First-principles data

r2SCAN+rVV10 run on Cu2O(100) with 5.6 bridging OH per 100 Å² (model for the native oxide on copper), full inhibitor layer of butanal (bound by butanal → C4H8O*), 1.43 nm² slab cell, inhibitor loading 5.6 molecules/nm² (remark: this method missed its lab check on layers' densities and losses; sensitive to the site; this layer may not form) finished: average energy change of the reaction per molecule = -0.50 eV, adsorption reaction energy of the weakest-bound molecule in the layer (negative = exothermic) = 0.12 eV
DFT-r2SCAN run on Al3 N4 Y1 (Cm), B_i, ordered phase of the alloy (remark: the guest may have taken a host atom's site) finished: Bader charge of the B atom in charge state +3 = 2.18 e
optB88-vdW//PBE0-D3(BJ) run on gas-phase reaction MoOF2 → MoOF + F finished: Δ_rH(298 K) = 568.8 kJ mol⁻¹
DFT (LDA) run on ZnO with dual cation substitution by Li (25%) and Sc (25%) in the layered-hexagonal (h-BN-type) phase, layers held planar, no applied stress, one SQS realization with cell contents Zn24Li12Sc12O48 (remark: not checked against measurements) finished: relative energy with respect to the wurtzite phase = 0.5 meV per formula unit
r2SCAN + spin-orbit coupling + Boltzmann transport with a constant mean free path run on Au1 La1 Sb1 (P63/mmc), r2SCAN-optimized geometry (remark: not checked against measurements; without dispersion, so weakly bound layers or chains may lie too far apart; its Fermi surface is small, so slight doping could change this greatly) finished: transverse Lorentz-force magnetoresistance Δρ/ρ (mean over three axes, B × MFP = 100 T nm) = 13 %, transverse Lorentz-force magnetoresistance Δρ/ρ (mean over three axes, B × MFP = 1000 T nm) = 330 %, orbital contribution to the longitudinal magnetoresistance at Bλ = 100 T nm, averaged over x, y and z = 2.9 %, orbital contribution to the longitudinal magnetoresistance at Bλ = 1000 T nm, averaged over x, y and z = 19 %
LC-ωPBE run on a regular Si-O bond near the interface of amorphous HfO2 on amorphous SiO2, 1.3 Å into the amorphous SiO2 from interface 1, total charge 0, reaction: Si-O + a free H atom → Si• + H-O (remark: one path at one site in one model; the bonds that change differ from those named; the path may cross electronic states; an end point may not be fully relaxed; more than one step, with one saddle converged; not checked against measurements) finished: energy of the transition state relative to the neutral site alone and a free H atom = 2.35 eV
r2SCAN+rVV10//rev-vdW-DF2 run on Ru(cymene)(chd) adsorbed on Ru(10-15), chd: 1,3-cyclohexadiene, cymene: p-cymene (remark: the same calculation in rev-vdW-DF2 missed its lab check) finished: E_ad (negative = bound) = -6.40 eV, E_form (ref. Ru(s), CH4(g), H2(g)) = 11.47 eV
rev-vdW-DF2 on r2SCAN+rVV10 geometries run on one Mg atom on free-standing pristine monolayer GaSe (remark: not checked against measurements) finished: energy barrier for passing through the monolayer from its lowest-energy site = 1.79 eV
PBEsol on HSE06 geometries run on Ga1 In1 O4 Zn1 (P2/m), (Mg_Zn–V_Zn) defect complex, Ga and Zn ordered in rows, charge -1, spin 1/2, about C1 symmetry, nucleus: Mg with 5 O at 1.98 to 2.09 Å, part of the defect, 4.02 Å from the atom with the most spin (remark: this charge is never the stable one; the isotropic part lacks core polarization) finished: isotropic part of the ²⁵Mg hyperfine tensor = 0.08 MHz, ²⁵Mg axial hyperfine parameter b (A∥ = a + 2b) = -0.05 MHz
DFT-r2SCAN run on Ru-for-W substitution in amorphous Ni55W45, site average (remark: a learned potential made the glass) finished: net Bader charge of Ru = -0.52 e, atomic volume of Ru from Bader analysis = 15.9 Å3, local moment on the Ru atom = 0.0 μB, nearest-neighbour distance from Ru = 2.52 Å
DFT-r2SCAN run on Cl_O in amorphous In-Ga-Zn-O (In:Ga:Zn = 4:1:1), charge -1, as a chloride ion, with two electrons trapped near it, with Cl bonded to In at 2.67 Å, In at 2.70 Å, In at 2.92 Å, In at 2.95 Å (remark: a learned potential made the glass; the ion has left its site, so it's more like an interstitial near a neutral vacancy) finished: highest harmonic vibrational frequency of the defect atoms (host fixed) = 208 cm-1, Bader charge on that Cl atom = -0.68 e
HSE06 on r2SCAN+rVV10 geometries run on anatase TiO2 supercell of 12 formula units with 2 Zn and 4 Ta substituting for Ti, energetically most favorable arrangement found, stress-free cell (P-1) (remark: not checked against measurements) finished: calculated E_gap = 4.24 eV
PBE0-D3(BJ)//ωB97X-D3(BJ) run on removal of CO from gaseous Mo(CO)3 to leave Mo(CO)2 (remark: not checked against measurements; a ground state's spin is unsure) finished: BDE at 0 K = 2.70 eV
r2SCAN-D4//ωB97X-D3(BJ) run on gas-phase dissociative ionization e⁻ + GeH3(SiMe3) → GeH2(SiMe3) + H⁺ + 2 e⁻ (remark: not checked against measurements) finished: 0 K thermochemical limit for the reaction = 16.93 eV
DFT-r2SCAN run on a-In-Ga-O (cation ratio In:Ga = 1:1), O atom (bonded to 1 In and 2 Ga; 3.56 Å from the defect) at interstitial H (charge -1; as H on metal; nearest metals Ga at 1.7 Å, In at 2.0 Å, In at 2.7 Å, Ga at 3.0 Å and In at 3.6 Å) (remark: not checked against measurements; a learned potential made the glass; usually not the lowest form at this charge; without the cell's charged background, about 0.2 eV higher per unit of positive charge; with the core hole its sign may differ) finished: ΔE_B(O 1s, initial state) with respect to the pristine-film O average = 0.13 eV, initial-state O 1s core-level binding energy shift relative to the same atom in the defect-free structure = 0.04 eV
scalar-relativistic ωB97M-V run on pair of neutral Sn and Pb atoms in vacuum, lowest state found, referenced to the free atoms (remark: not checked against measurements; lacks spin-orbit coupling, which matters here) finished: V(r = 1.2 Å) = 145.9 eV, V(r = 1.3 Å) = 93.98 eV, V(r = 1.4 Å) = 60.86 eV, V(r = 1.5 Å) = 39.48 eV, V(r = 1.6 Å) = 25.50 eV, V(r = 1.8 Å) = 10.15 eV